DFT results

Br loss from TiBr4* to give TiBr3* and Br* on Si-terminated C49-TiSi2(021) (a axis shortest, b axis longest); harmonic transition-state theory on optB88-vdW//rev-vdW-DF2 (remark: the same calculation in rev-vdW-DF2 missed its lab check on barriers; the surface itself rearranges; DFT didn't follow the whole path); common logarithm of the rate constant of the back reaction in s⁻¹ per site, at 300 °C and unit coverages: 0.6
elementary step SiH2Br* → SiH2* + Br* on Si-terminated MoSi2(10-11) (hexagonal phase); harmonic transition-state theory on optB88-vdW//rev-vdW-DF2 (remark: the same calculation in rev-vdW-DF2 missed its lab check on barriers; the surface itself rearranges); common logarithm of the rate constant of the back reaction in s⁻¹ per site, at 300 °C and unit coverages: 7.2
elementary step Al(CH3)I* + * → Al(CH3)* + I* on Mo(110); harmonic transition-state theory on r2SCAN+rVV10//rev-vdW-DF2 (remark: the same calculation in rev-vdW-DF2 missed its lab check on barriers; an earlier saddle may be higher); common logarithm of the rate constant of the back reaction in s⁻¹ per site, at 300 °C and unit coverages: 9.5
the reaction SiH2Cl2* → SiH2Cl* + Cl* on Ru(0001); harmonic transition-state theory on r2SCAN+rVV10//rev-vdW-DF2 (remark: the same calculation in rev-vdW-DF2 missed its lab check on barriers; it probably has a faster way to split; no saddle was found on the path; a reactant or product has no intact minimum); common logarithm of the rate constant of the back reaction in s⁻¹ per site, at 300 °C and unit coverages: -16.9